Simulation summary

At the PBE+U level, F5 Fe1 Zn1 (space group P-1) shows an E_form of -2.6 eV/atom.